Computed values

DFT-r2SCAN predicts that LiPb2PtO6 (P21/c) has a heat of formation of -1.1 eV atom⁻¹.

r²SCAN+U predicts that K2Mn(PO4)2 (P-3) has a total magnetic moment per atom of 0.2 μB/atom.

DFT-r2SCAN gives ScRh6Ge4 (P-6m2) an unscreened Drude plasma energy of 2.98 eV, a lowest of the three principal unscreened plasma energies of 2.68 eV, a ħω of the lowest plasmon of 19.49 eV, a solar absorptivity of the opaque material of 44 %, a light transmittance τ_v of a 10 nm layer of 23 % and a spectral extent of optical hyperbolicity of 0.00 eV.

DFT-r2SCAN gives LaPt2GaSi (P4/nmm) a plasma frequency of 4.67 eV, an RMS Fermi velocity of 5.54 ×10⁵ m/s, a ρ_0λ product of 13.0 ×10⁻¹⁶ Ω m², a lowest Drude plasma frequency of 2.75 eV, a plasma frequency along the direction where it is highest of 5.38 eV and a ρ_0λ along the best axis of 9.84 ×10⁻¹⁶ Ω m².